Computed values

compound, symmetry, method, remark, conduction-band effective mass [m_0]
BeZn₂Hg₂Te₅ (beryllium zinc mercury telluride), "P1, #1", DFT (PBEsol), -, 0.06
CuBiO₃ (copper bismuth oxide), "P2₁/c, #14", DFT (PBEsol), doubtful, 1.51
KYTe₄ (potassium yttrium telluride), "P4/nbm, #125", MS1, -, 0.48
Li₃AgPb₄Te₄F₄, "I4̄2m, #121", r2SCAN meta-GGA, -, 0.33